Simulation summary

ZnCdC2N4 [P-3m1], 3 + 3 superlattice / HSE03 / absorption edge at α = 10 μm⁻¹: 4.983 eV / optical reflectivity at a wavelength of 589 nm: 12.89 % / real part of the complex refractive index at 589 nm: 2.121 / k (589 nm): 0.000 / real part of the complex refractive index at 193 nm: 2.087 / k (193 nm): 1.042
CsLaCdS3 [Cmcm] / HSE12s / absorption edge at α = 10 μm⁻¹: 4.242 eV / optical reflectivity at a wavelength of 589 nm: 14.19 % / real part of the complex refractive index at 589 nm: 2.209 / k (589 nm): 0.000 / real part of the complex refractive index at 193 nm: 2.071 / k (193 nm): 1.327
SeTe₃Zn₄ [R3m] / GGA-PBEsol / absorption edge at α = 10 μm⁻¹: 2.362 eV / optical reflectivity at a wavelength of 589 nm: 31.41 % / real part of the complex refractive index at 589 nm: 3.531 / k (589 nm): 0.250 / real part of the complex refractive index at 193 nm: 1.444 / k (193 nm): 2.475
LaAgO3 [Ama2] / GGA-PBEsol / absorption edge at α = 10 μm⁻¹: 1.793 eV / optical reflectivity at a wavelength of 589 nm: 32.71 % / real part of the complex refractive index at 589 nm: 3.182 / k (589 nm): 1.195 / real part of the complex refractive index at 193 nm: 2.061 / k (193 nm): 0.998
TiGeO4 [Cmmm], 1 + 1 superlattice / SCAN / absorption edge at α = 10 μm⁻¹: 3.651 eV / optical reflectivity at a wavelength of 589 nm: 18.02 % / real part of the complex refractive index at 589 nm: 2.475 / k (589 nm): 0.006 / real part of the complex refractive index at 193 nm: 2.321 / k (193 nm): 0.904
KNaTe [P4/nmm] / r²SCAN / absorption edge at α = 10 μm⁻¹: 3.706 eV / optical reflectivity at a wavelength of 589 nm: 14.19 % / real part of the complex refractive index at 589 nm: 2.208 / k (589 nm): 0.000 / real part of the complex refractive index at 193 nm: 1.207 / k (193 nm): 1.620
CMgZn [P4/mmm], (2+2) SL / TM / absorption edge at α = 10 μm⁻¹: 2.052 eV / optical reflectivity at a wavelength of 589 nm: 33.19 % / real part of the complex refractive index at 589 nm: 3.647 / k (589 nm): 0.491 / real part of the complex refractive index at 193 nm: 1.816 / k (193 nm): 2.724
GeSSe [P-4m2], (2+2) SL / r2SCAN+D3(BJ) / absorption edge at α = 10 μm⁻¹: 3.235 eV / optical reflectivity at a wavelength of 589 nm: 24.12 % / real part of the complex refractive index at 589 nm: 2.914 / k (589 nm): 0.206 / real part of the complex refractive index at 193 nm: 2.246 / k (193 nm): 1.826
CaO₆SrTi₂ [P4/mmm], (2+2) SL / DD-r2SCANH / absorption edge at α = 10 μm⁻¹: 4.330 eV / optical reflectivity at a wavelength of 589 nm: 14.87 % / real part of the complex refractive index at 589 nm: 2.256 / k (589 nm): 0.000 / real part of the complex refractive index at 193 nm: 2.094 / k (193 nm): 1.622
FMgPSr [P4/nmm] / GGA-PBEsol / absorption edge at α = 10 μm⁻¹: 2.998 eV / optical reflectivity at a wavelength of 589 nm: 24.29 % / real part of the complex refractive index at 589 nm: 2.943 / k (589 nm): 0.015 / real part of the complex refractive index at 193 nm: 0.752 / k (193 nm): 1.832
K₂NbO₆Ta [R3m], (1+1) SL / RS-DDH / absorption edge at α = 10 μm⁻¹: 4.702 eV / optical reflectivity at a wavelength of 589 nm: 13.57 % / real part of the complex refractive index at 589 nm: 2.167 / k (589 nm): 0.000 / real part of the complex refractive index at 193 nm: 2.026 / k (193 nm): 1.352; vs lab value: KTa0.5Nb0.5O3 (alloy): refractive index = 2.275 (film, at 488 nm)
scheelite-type yttrium tantalate / r²SCAN / absorption edge at α = 10 μm⁻¹: 5.354 eV / optical reflectivity at a wavelength of 589 nm: 13.37 % / real part of the complex refractive index at 589 nm: 2.153 / k (589 nm): 0.000 / real part of the complex refractive index at 193 nm: 2.447 / k (193 nm): 0.977